Crystal & Space group & Functional & N(E) within ~0.2 eV of E_F [states/eV per atom] & Spin polarization near the Fermi level [%] & Largest atomic spin magnetic moment [Bohr magnetons] \\
\hline
Pt2Co3Fe3 & No. 25 & EV93 & 0.831 & -62.87 & 2.889 \\